Computed values

GeO4Sn3 [R3] was studied in PET-OMat-S (machine-learned potential), where its volume equals 18.0 Å^3/atom.
AsLiNaRb [R3m] was studied in PET-OMat-S (machine-learned potential) (remark: without LO-TO splitting), where its highest-frequency Γ mode without LO–TO splitting equals 297 cm⁻¹.
Within HSE06, Cd4SnS5 [I4/mmm] (at 1 GPa) is found to have a density of states N(E) averaged over approximately E_F ± 0.2 eV of 0.063 states/eV per atom.
Within LDA, Ag2Br6PbSn [Cm] (ε_biax = +1% in the (001) plane) is found to have a volume of 33.6 Å^3/atom.
GaRh6Sn [Cmmm] was studied in MACE-MPA-0 (machine-learned potential), where its heat of formation equals -0.29 eV per atom.
FLiO3Se [C2/m] was studied in rVV10, where its electron effective mass equals 0.80 m_e.
AuHg4Zr [P6/mmm] was studied in r2SCAN, where its heat of formation equals 0.00 eV per atom.
NbF4 [I4/mmm] (-2% uniaxial strain along [100]) was studied in rVV10, where its volume equals 13.2 Å^3/atom.
SrLaZn2Si2 [P-3m1] was studied in HSE12s (remark: doubtful: the average over energy may be far from the value at the Fermi level itself, and can even change the other way), where its density of states N(E) averaged over approximately E_F ± 0.2 eV equals 0.353 states/eV per atom.
Within r2SCAN, AsGa4InP4 [R3m] is found to have an electron effective mass of 0.16 m_e.
AuMg3Pt2 [P4/mmm] (under 3 GPa) was studied in vdW-DF-C09, where its density of states N(E) averaged over approximately E_F ± 0.2 eV equals 0.260 states/eV per atom.
CN2O2Y2 [P-3m1] (ε_biax = +1.5% in the (0001) plane) was studied in PBEsol, where its softest optical mode frequency at q = 0 (negative if unstable) equals 121.1 cm⁻¹, its Tr(κ_L)/3 at 300 K equals 7.354 W/(m·K), its lattice thermal conductivity κ_⊥ (normal to c) at 300 K equals 8.363 W/(m·K), its lattice thermal conductivity κ_L along c at 300 K equals 5.335 W/(m·K) and its directionally averaged lattice thermal conductivity at 300 K without isotope scattering equals 7.356 W/(m·K).
Within HSE06+D3(BJ), S6Sn2Zr [R-3] (remark: without LO-TO splitting) is found to have a highest-frequency Γ mode without LO–TO splitting of 350 cm⁻¹.
Be3Cd2Te7Zn2 [R3m] was studied in r2SCAN, where its calculated lowest direct bandgap equals 1.798 eV.
Within r2SCAN, HfNZr2 [Immm] is found to have a density of states N(E) averaged over approximately E_F ± 0.2 eV of 0.470 states/eV per atom and a ⟨v_F⟩ of 4.114 10⁵ m/s.
CuGaO6Sn2 [R3] was studied in SevenNet-l3i5 (machine-learned potential), where its B_0 equals 133 GPa.